Simulation summary

CdCl2-type CoCl$_{2}$, -1.6% [11$\bar{2}$0] uniaxial strain by vdW-DF-C09 -> lowest optical phonon frequency at Γ (imaginary shown as negative) 166.4 cm-1
Hf$_{2}$ZrCP (R3m, #160) by r²SCAN -> theoretical density 9.476 g cm⁻³, average distance from each atom to its closest neighbor 2.399 Å, cell parameter a 3.429 Å, c-axis length 25.35 Å, average distance from the P site to its 6 nearest neighbors 2.554 Å